DFT results

When V_O defect in the interface region of a-HfO$_{2}$ on a-SiO$_{2}$ (5.5 Å from interface 1 in a-HfO$_{2}$, coordinated by 3 Hf) is calculated with hybrid DFT (HSE06) (remark: one site in one model; this method missed its lab check), the vertical level above valence band of amorphous HfO2 (charge +1 to 0) is 5.32 eV, the relaxation energy after the vertical transition (charge +1 to 0) is 0.97 eV, the vertical level above valence band of amorphous HfO2 (charge 0 to +1) is 3.21 eV, the relaxation energy after the vertical transition (charge 0 to +1) is 1.14 eV and the mass-weighted displacement ΔQ between the charge states (+1/0) is 5.6 amu^½ Å.